Calculated properties

Crystal; Space group; Theory; B0 [GPa]
WHfSi2; P21/m; PBEsol; 193